## aqueous conversion of [WOCl(OH)2(H2O)2] (distorted octahedral, doublet) to [WOCl(OH)2(H2O)] (square pyramidal, doublet), balanced with H2O(l)
PBE0-D3(BJ)/SMD//B3LYP-D4 with no outer waters results
remark: not checked against measurements
standard-state Gibbs free energy change (25 °C): 2.3 kJ/mol

## a-MoO3 surface (4.1 OH nm⁻²) representing the native oxide of molybdenum, reaction pyridine → C5H5N(H)* (in which the surface's O-H bond parts, with what it took from the surface in brackets), surface cell area 1.46 nm², p = 10 Pa
transition-state theory on rev-vdW-DF2//r2SCAN+rVV10 results
remark: this method missed its lab check on sticking probabilities; no saddle was found; one patch of a glass that a learned potential made
log10 of the site-normalised forward rate (s⁻¹) at 250 °C, reverse step neglected: 4.4

## mono-H-terminated Si(111), one H per top-layer Si, etch step (*Si)3SiH + H2O(g) → (*Si)3Si(OH) + H2(g) (H2O replacing H), cell area 1.15 nm²
ωB97M-V//r2SCAN+rVV10 results
remark: not checked against measurements
adsorption energy before reaction (negative if bound): -0.11 eV
ΔE_rxn (separated reactants → separated products): -0.54 eV
reaction energy from the separated reactants to the adsorbed products, before desorption: -0.58 eV
E_des(product): 0.05 eV

## the 180° domain wall on (010) in polar orthorhombic (Pca21) ZrO2, with the tetragonal pattern reversed and the polar layers shifted by half a cell
LDA on r2SCAN+rVV10 geometries results
remark: not checked against measurements
areal energy density of the domain wall: 233 mJ/m²
wall-migration barrier for the entire wall advancing one step, each O staying in its own cation tetrahedron: 369.4 mJ/m²

## Ga2S3 monolayer (α-In2Se3 prototype), at +1% biaxial strain, in a form with sixfold metals and the middle anion moved along a lattice vector, on the polar form's lattice
DFT-PBEsol results
remark: not checked against measurements
energy relative to the polar phase: 108.28 meV per 5-atom cell

## SiC (space group P63mc), P on C's site at the single Shockley stacking fault (3,1) on (0001), 4H, Zhdanov sequence towards the Si face, q = +1
r2SCAN (VASP) results
remark: not checked against measurements; uncertain by about 0.005 eV from the potential step across the fault
energy change on moving the guest from a bulk cubic site on its lower-energy side of the polar fault to the site nearest the fault plane (negative if bound): 0.097 eV
energy change on moving the guest from a bulk cubic site on its lower-energy side of the polar fault to the lowest-energy site near the fault (negative if bound): 0.011 eV

## an extra C atom in amorphous Ru50Ta50, in one cell, at the highest saddle of the easiest endless path, with nearby atoms Ru 2.01, Ta 2.09, Ta 2.10, Ta 2.12, Ru 2.31 Å away
DFT (r2SCAN) results
remark: a learned potential made the glass
Bader charge on C: -1.34 e
rough estimate of the partial volume of carbon: 7.8 Å³
maximum host-atom displacement d_max (found for tantalum): 0.35 Å

## InGaZnO4 (amorphous, 6.9 surface OH per nm²), Zn atom (in C2H5Zn; bonded to C, and to 2 O of the surface) of the adsorbed product of the step O-H* + ZnEt2 → O-ZnEt* + C2H6, areal coverage of 0.86 per square nanometer
HSE06 ΔSCF on r2SCAN+rVV10 geometries results
remark: its lab check passed, but had no case like this; one small patch, and a learned potential made the glass; the surface is metastable, as it has a lower form; its calibration, in a metal, may not carry over; the product may have lower forms
Zn 2p3/2 BE (vs. E_vac of the adsorbate-free surface, one-point calibration to experiment): 1026.95 eV

## gas-phase dissociative ionization e⁻ + B(CH2tBu)Cl2 → BCl2⁺ + CH2tBu + 2 e⁻
r2SCAN-D4//ωB97X-D3(BJ) results
remark: not checked against measurements
thermodynamic threshold energy at 0 K: 11.49 eV

## Ir(cyclo[C(CH2)CHCHCHCH])(chd)* dissociation on Ir(111) (forming Ir(chd)* + cyclo[C(CH2)CHCHCHCH]*), chd: 1,3-cyclohexadiene
harmonic transition-state theory on optB88-vdW//rev-vdW-DF2 results
remark: the same calculation in rev-vdW-DF2 missed its lab check on barriers
log10 of the rate constant of the forward reaction in s⁻¹ at 200 °C: 10.2
log10 of the rate constant of the forward reaction in s⁻¹ at 300 °C: 10.7
log10 of the rate constant of the forward reaction in s⁻¹ at 400 °C: 11.2
log10 of the site-normalized backward rate constant in s⁻¹ at unit coverages, 300 °C: 4.2

## interfacial P in the Cu(111)/Ta-TaN(0001) coincidence interface (Ta-terminated TaN, WC structure type), one solute per 0.66 nm² of interface, lattice-matched at 4:3 surface cells with a 30° twist, mismatch strain of -0.6% and -0.6% taken up by TaN
RPBE results
remark: not checked against measurements; an idealized interface, with no sites tried inside the TaN
E_seg at the most favorable segregation site, relative to a substitutional site in bulk Cu (negative if bound): -0.76 eV

## gaseous IrMe3, name: trimethyliridium
ωB97X-D3(BJ) results
zero point energy (ZPE): 2.942 eV

## an O vacancy in a stack of orthorhombic Hf0.5Zr0.5O2 between TiN(111) electrodes with 5.6 more O per nm², 8.9 Å from the electrode's outer plane at interface 1, in the orthorhombic Hf0.5Zr0.5O2, at a site bonded to 2 Hf + 2 Zr, 6.3×10¹³ per cm²
DFT (r2SCAN) results
remark: one site in one model; not checked against measurements
formation energy with EF at the electrode Fermi level, relative to O2 molecules: 6.36 eV
scavenging energy for moving this site's O to an interstitial site inside the electrode (negative = favourable): 7.49 eV
O scavenging energy with this site's O substituting at an already empty N site in the electrode (negative = energy gain): 1.43 eV
energy to move O from this site to the nearer interface (negative if favorable): 1.74 eV

## low-cristobalite SiO2(101) carrying 4.9 single (Q³) SiOH groups per 100 Å², reaction O-H* + SiH2I2 → O-SiHI2* + H2 (first ligand exchange), simulation cell of area 1.63 nm²
transition-state theory on rev-vdW-DF2//r2SCAN+rVV10 results
remark: r2SCAN+rVV10 missed its lab check on barriers
log10(k/s⁻¹) from the adsorbed state at 300 °C: 0.1
log10(k/s⁻¹) from the adsorbed state at 400 °C: 1.8

## bare Cu(111) surface, HfCl4 adsorbed on a full inhibitor layer of 1,2,4-triazole (bound by triazole → C2H2N3* + ½ H2; 5.4 per nm²), less one molecule per cell,, supercell area of 1.48 nm²
transition-state theory on rev-vdW-DF2//r2SCAN+rVV10 results
remark: not checked against measurements; the inhibitors move aside, over an unknown barrier; with estimated vibrations
Arrhenius Ea for molecular desorption at 250 °C: 1.39 eV
log10 of the rate coefficient for molecular desorption in s⁻¹ at 150 °C: 0.2
log10 of the rate coefficient for molecular desorption in s⁻¹ at 250 °C: 3.4
log10 of the rate coefficient for molecular desorption in s⁻¹ at 350 °C: 5.6

## isolated Ni atom on a suspended pristine 1T-ZrS2 monolayer, where the adatom comes to rest
r2SCAN+rVV10 results
remark: this method missed its lab check
out-of-plane distance from the centre plane of the sheet: 1.81 Å

## amorphous oxide with a metal composition of In:Ga:Zn = 2:1:1, O atom (bonded to 2 In and 1 Ga; 1.73 Å from the defect) at interstitial H (charge +1; as a hydroxyl; nearest metals Zn at 2.5 Å, In at 2.5 Å, In at 2.6 Å, Ga at 2.7 Å and In at 3.1 Å)
LAK on r2SCAN geometries results
remark: such values missed their lab check; a learned potential made the glass
¹⁷O quadrupolar coupling constant C_Q: 4.13 MHz

## hydroxylated β-Ga2O3(010) surface (5.8 terminal OH nm⁻², 5.8 bridging OH nm⁻²) after substitution of F for 0.7 OH nm⁻², reaction OH(surface) + 1/2 F2(g) → F(surface) + 1/2 O2(g) + 1/2 H2(g), cell area 1.37 nm²
RPBE//r2SCAN+rVV10 results
remark: not checked against measurements
ΔEr averaged over coverage from 0 to this value: -0.84 eV

## CF2 → CF + F (gas phase)
ωB97M-V//ωB97X-D3(BJ) results
remark: not checked against measurements
bond dissociation energy at 0 K: 5.37 eV

## aqueous cleavage of the Si-Si bond of Si(OSiH3)(SiH3)(OH)-SiH3 (a cluster model of silicon with oxygen) by HF2⁻, explicit solvation by 3 further H2O, 1 mol dm⁻³ etchant, by an associative mechanism
ωB97M-V/C-PCM//B3LYP-D4 results
remark: this method missed its lab check
ΔG of the reactant complex vs. separated reactants (25 °C): 26.5 kJ/mol
relative Gibbs free energy of TS1 (Si-F bond forming and 2 H transfers, 25 °C, separated reactants set to zero): 39.1 kJ/mol
Gibbs free energy of the first intermediate (adduct) relative to the separated reactants at 25 °C: 33.9 kJ/mol
Gibbs free energy of TS2 (Si–Si bond cleavage) relative to the separated reactants at 25 °C: 49.8 kJ/mol
ΔG of the second intermediate vs. separated reactants (bond broken, new group bound to the center, 25 °C): 39.0 kJ/mol
ΔG(TS3, H transfer) vs. separated reactants at 25 °C: 41.3 kJ/mol

## precursor complex for gas-phase formation of W(CH3O)(OH)Cl4 by addition of WOCl4 and CH3OH, 2S+1 = 1
ωB97X-D3(BJ) results
H–O separation for the bond that undergoes scission in the reaction: 0.97 Å
Mayer bond order (MBO) of the H–O bond cleaved during the reaction: 0.94
r(W–O) for the bond made in the reaction: 2.38 Å
Mayer bond order (MBO) of the W–O bond created during the reaction: 0.26
r(H–O) for the bond made in the reaction: 4.42 Å
Mayer bond order (MBO) of the H–O bond created during the reaction: 0.00

## bare TiN(100) surface, reaction [C6H13S]* + MoCl5 → Cl* + [C6H13S]MoCl4 at a full inhibitor layer of hexanethiol (bound by HexSH → C6H13S* + ½ H2; 5.6 per nm²), less one molecule per cell,, surface cell area 1.78 nm², p = 10 Pa
transition-state theory on rev-vdW-DF2//r2SCAN+rVV10 results
remark: not checked against measurements; from a constrained structure, not a true saddle; the adsorbed precursor is ionized, so this holds only at about one per cell; the products lie above the transition state; with estimated vibrations
log10(r_net / s⁻¹) per site at 250 °C, competing reactions neglected: -2.7
log10(r_net / s⁻¹) per site at 400 °C, competing reactions neglected: -2.5
log10(r_net / s⁻¹) per site at 550 °C, competing reactions neglected: -2.3

## NiSi2(112) surface, fluorite structure, unreconstructed, terrace ending in a whole Si-Ni-Si layer, vicinal to (111), lowest-energy edge termination in PBEsol at midway chemical potentials, whose least coordinated atom is Si with 5 neighbours, stoichiometric
LDA on rescaled PBEsol geometries results
remark: not checked against measurements
surface formation energy: 1.6 J/m²

## elementary step CH3C(O)NCH2* + O* → CH3C(O)NCH* + OH* on Ru(0001)
rev-vdW-DF2 results
length of the breaking C-H bond in the transition state: 1.51 Å
H–O distance in the transition state, forming bond: 1.27 Å
transition-state imaginary-mode wavenumber with immobile slab atoms, sign dropped: 1582 cm-1
net adsorbate charge at the transition state from Bader analysis: -1.33 e
zero-point energy correction to the forward activation energy: -0.17 eV